Simulation summary

Crystal, System, Theory, Remark, Bader partial charge on the reacting Ru atom in the transition-state structure [e], Bader partial charge on the reacting C atom in the transition-state structure [e], Bader partial charge on the reacting O atom in the transition-state structure [e]
bare Ru(0001) surface, "reaction C3H7O* → C3H6 + O* + H* at a full inhibitor layer of isopropanol (bound by iPrOH → C3H7O* + ½ H2; 3.8 per nm²), 1.57 nm² supercell", r²SCAN+rVV10, the saddle may be that of another motion, 0.20, 0.00, -0.92